Calculations on Cu₅Nd₄O₁₁ (space group C2/m, No. 12) with DFT-r2SCAN yield a bulk modulus of 154 GPa.

Calculations on Cr₄La₄O₁₁ (space group P2/c, No. 13) with r2SCAN+U yield a G-modulus of 86 GPa and a modulus of elasticity of 220 GPa.

Calculations on wulfenite (PbMoO4) (space group I41/a) with the RPA on formation and cohesion (on r2SCAN's orbitals) yield an ACFDT-RPA formation energy of -1.84 eV atom⁻¹ and an atomisation energy per atom within the random phase approximation (RPA) of 5.04 eV atom⁻¹. As measured, it has a formation enthalpy of -1051.9 kJ/mol, or -1.817 eV/atom (wulfenite, 298.15 K).

Calculations on RuWO4 (space group I41md) with r2SCAN+U yield a mass density of 8.83 g/cm3 and an energy relative to competing phases of 80 meV per atom.